First-principles data

At the r2SCAN level, P on Si's site next to interstitial F in α-quartz SiO2 (P3221) (charge +1, C1 symmetry, local vibrational mode: the only one, mainly a stretch of O-P) (remark: its lab check passed, but had no case like this; may lie within the host's longitudinal optical band) shows a harmonic wavenumber of 1254 cm-1.